- triclinic CaPd$_{2}$Au$_{10}$ (P$\bar{1}$): HSE06 electronic DOS in a window of about ±0.4 eV centered on the Fermi energy 0.266 states/eV per atom